Simulation summary

HfTa2N (hafnium tantalum nitride) (P4/nmm, No. 129) / DFT-PBEsol / average DOS within approximately ±0.4 eV of the Fermi level: 0.667 states/eV per atom
Ca-Y-Ag-Cu compound CaYAgCu (F-43m, No. 216), Pb-on-Ag substitution (PbAg), site fraction 1/8 / DFT-PBEsol (remark: doubtful) / substitution energy E_sub: -0.66 eV
HfTiN (hafnium titanium nitride) (C2/m, No. 12), (001) surface, 4.8 Å thick layer / DFT-PBEsol / work function Φ: 3.92 eV
MnRhTe (manganese rhodium telluride) (F-43m, No. 216), (110) surface, 8.6 Å thick layer / WC / net magnetic moment μ: 1.34 μB/atom
Hf-Ni-Zn compound Hf2Ni2Zn3 (C2/m, No. 12), (100) surface, 8.2 Å thick layer / DFT-PBEsol / γ_surf: 2.14 J/m2
Rh2Au3Zn4 (P-3m1) / DFT-PBEsol / cell volume per atom: 14.5 Å³/atom
Zr3TiRh4 (P4/mmm) / SCAN+rVV10 / average DOS within approximately ±0.4 eV of the Fermi level: 0.976 states/eV per atom
Co2AlSi (cobalt aluminum silicide) (P4/mmm, No. 123) / DFT-PBEsol / Debye temperature from elastic constants: 603.1 K
Sc-Ta-Pt compound Sc3TaPt12 (P4/mmm, No. 123) / DFT (r2SCAN) / a-axis length: 3.974 Å / lattice parameter c: 15.92 Å
Mg-In-Sn-Bi compound MgInSnBi (P4mm, No. 99), (110) surface, 12.2 Å thick layer / hybrid DFT (HSE06) (remark: doubtful: it includes the strain energy of another functional's geometry) / γ_surf: 0.39 J/m2
Ga2AlAsTeS2 (Cm, No. 8) / DFT (r2SCAN) / computed E_gap: 0.00 eV
Ti6VSb2 (titanium vanadium antimonide) (P-62m, No. 189), neutral antisite Sb on the Ti sublattice (Sb_Ti) (13-fold site), vs. pure elements, 27 atoms/cell / mBEEF (remark: doubtful: it includes the strain energy of another functional's geometry) / formation enthalpy: 1.31 eV
Ag-Cu-In compound Ag2Cu3In (Cm, No. 8), (010) surface, 9.1 Å thick layer / DFT-PBEsol / average DOS within approximately ±0.2 eV of the Fermi level: 0.393 states/eV per atom
Ta4GaGeC2 (P-6m2, No. 187), (11-20) surface, 4.7 Å thick layer / hybrid DFT (HSE06) / computed E_gap: 0.00 eV
Y3As2Bi (P-3m1, No. 164) / hybrid DFT (HSE06) / average DOS within approximately ±0.4 eV of the Fermi level: 0.136 states/eV per atom
Hf-Mn-Ir compound HfMnIr2 (Pmmm, No. 47) / DFT-PBEsol / average DOS within approximately ±0.4 eV of the Fermi level: 0.544 states/eV per atom / largest atomic spin magnetic moment: 3.349 Bohr magnetons
Ca3PBr2Cl (P4/mmm, No. 123) / hybrid DFT (HSE06) / bulk modulus: 40 GPa
Ti-Au-Al compound TiAuAl (I4mm, No. 107) / DFT-PBEsol / average DOS within approximately ±0.2 eV of the Fermi level: 0.549 states/eV per atom / average electron speed at the Fermi level: 3.965 10⁵ m/s
hexagonal yttrium oxide (P-3m1, No. 164), (10-11) surface, 16.6 Å thick layer / HISS / computed lowest direct band-gap energy E_dir: 1.885 eV; vs observed: bulk Y2O3 (cubic, Ia-3): band gap 5.6 eV
CuBSSe (Cc, No. 9), Sb-on-S substitution (SbS), site fraction 1/10 / DFT (r2SCAN) / a-axis length: 7.313 Å / length of lattice vector b: 7.330 Å / lattice parameter c: 5.926 Å / ⟨d_NN⟩ (dopant site, 2-fold coordination): 2.232 Å / volume change per atom: 2.337 %
Ga3AlBAs5 (Cm, No. 8) / r²SCAN+D3(BJ) / computed E_gap: 0.91 eV
K2CuP (potassium copper phosphide) (Cmcm, No. 63), Ag-on-Cu substitution (AgCu), site fraction 1/8 / hybrid DFT (HSE06) / computed largest spacing between adjacent energy levels near the Fermi level: 1.875 eV / computed energy of the lowest unoccupied state relative to the highest occupied state: 1.875 eV
Y2Ni4AuAs3 (P-4m2), neutral Ni vacancy (site 2 of 3), 30-atom cell, from the pure elements / SevenNet-0 (machine-learned potential) / formation enthalpy: 0.62 eV
Co-Ga-Al compound Co6GaAl5 (Cmmm, No. 65), neutral antisite Ga on the Al sublattice (GaAl) (site 3 of 3), 36-atom simulation cell / hybrid DFT (HSE06) (remark: doubtful: the average over energy may be far from the value at the Fermi level itself, and can even change the other way) / average DOS within approximately ±0.4 eV of the Fermi level: 0.273 states/eV per atom